Calculated properties

Formula, Space group, System, Method, Remark, Result
bare monoclinic HfO2(001), -, "Al atom (bonded to O and 2 C, and to O of the surface) of intact adsorbed AlMe2(OiPr), coverage 0.95 per nm²", HSE06 ΔSCF on r²SCAN+rVV10 geometries, "not checked against measurements; the surface is metastable, as it has a lower form; at best metastable, as a reacted form is lower; a bond of the surface opens", Al 2p3/2 BE shift from Al coordinated to O and 2 C in dimethylaluminum isopropoxide (DMAI) vapor -1.04 eV
gaseous Se(NH2)(NEt2), -, name: amido(diethylamido)selenium, CCSD(T)//ωB97X-D3(BJ), not checked against measurements; the ion is at best metastable, adiabatic ionization energy 7.30 eV; adiabatic electron affinity -0.05 eV; VDE of the anion 1.35 eV
non-crystalline In₂O₃, -, "O atom (bonded to 3 In; 3.80 Å from the defect) at an O vacancy with one H 2.5 Å away (charge -1; as H on metal; the missing O was bonded to 3 In; the metals nearest to the vacant site are In at 1.7 Å, In at 2.0 Å, In at 2.5 Å, In at 3.3 Å and In at 4.0 Å)", HSE06 on r²SCAN geometries, "such values missed their lab check; a learned potential made the glass; it may ionize in a larger cell; metals trap two of the electrons, and in HSE06 such forms are almost never as stable as charge +1", oxygen-17 quadrupolar coupling C_Q 4.65 MHz
ZrO₂/SiO₂ gate stack on Si(001), -, Zr atom (bonded to 6 O at 2.01 to 2.15 Å; bonded to the added O; 3.7 Å into the amorphous ZrO2 from the SiO2/ZrO2 interface nearest the channel's lower face) at interstitial O (charge -2; 3.2 Å into the amorphous ZrO2 from the SiO2/ZrO2 interface nearest the channel's lower face) in a stack, PBEsol ΔSCF on HSE06 geometries, "atoms' shifts narrowly missed their lab check; one small model of the interface; includes a wider rearrangement of the stack; without the defect, a final state kept from drawing electrons into an empty level; a final state kept from drawing electrons into an empty level", "Zr 3d core-level shift relative to the same atom in the defect-free structure -0.08 eV; Zr 3d chemical shift due to initial-state effects, relative to the same atom in the defect-free system -0.12 eV; screening part of the defect-induced Zr 3d core-level shift (same atom, with vs. without the defect) 0.04 eV"
the aqueous cleavage of the Si-O bond of Si(OSiH3)(OH)2-OH (a cluster model of SiO2) by OH⁻, -, "3 further explicit waters, etchant at 1 mol/L, associative path", r²SCAN-D4/SMD//B3LYP-D4, this method missed its lab check, Gibbs energy of activation at 25 °C taken as the largest increase from the reactants or any preceding minimum 56.4 kJ/mol; decadic logarithm of the Eyring–Polanyi rate per bond in s⁻¹ at 25 °C with etchant at 1 mol dm⁻³ 2.9
"gallium zinc oxide (amorphous, 5 Ga per 1 Zn)", -, "Zn atom (bonded to 4 O at 1.92 to 2.00 Å), melt-quench model no. 5, without defects", HSE06 on r²SCAN geometries, "such values missed their lab check; a learned potential made the glass; the sign means little, as η is near 1", C_Q (e²qQ/h) of ⁶⁷Zn -13.5 MHz
HfZrO4, Pc, "interstitial N, net spin 0 μB at charge +5 and 1 μB at charge +4, in a metastable form at charge +4", HISS, "one charge is never the lowest (negative U); an unsure charge correction; the carrier changes its orbital on the way; one vibration describes it poorly; a lower structure may be missing; the host also self-traps holes; such barriers missed their lab check, and real ones can be far lower", "hole capture barrier E_b (classical, CCD, initial charge state q = +4) 0.18 eV"
"bare θ-TaN(0001), ending in Ta", -, "ordered monolayer of the amine C6H7N (R-NH2 → RNH2*, R = phenyl), 3.84 molecules per nm², 2 per cell", rev-vdW-DF2, "this kind of calculation missed its lab check; such tilts were far too large; a ring has leant over, and binds through its carbons", average tilt of the tails away from the perpendicular to the surface 56.5 degrees